According to PBEsol, C2MnW [No. 194] (lattice parameters set to MnWN2 values) (remark: doubtful) has a magnetization M of 0.09 μ_B/atom. According to r2SCAN, Fe13Ge3 [Pm-3m] (-0.75% uniaxial strain along [110]) has a magnetization M of 2.09 μ_B/atom.